Simulation summary

At the LAK on r²SCAN geometries level, an O atom (bonded to 2 In, 1 Ga and 1 Zn; 3.44 Å from the defect) at interstitial H (charge -1; as a hydroxyl; nearest metals Ga at 2.3 Å, Zn at 2.6 Å, Ga at 2.7 Å, Ga at 3.0 Å and In at 3.6 Å) in low-density a-InGaZnO4 (ρ = 5.24 g/cm³) (remark: such values missed their lab check; a learned potential made the glass; metals trap two of the electrons, and in HSE06 such forms are almost never as stable as charge +1) shows a ¹⁷O NMR quadrupolar coupling parameter C_Q of -2.30 MHz.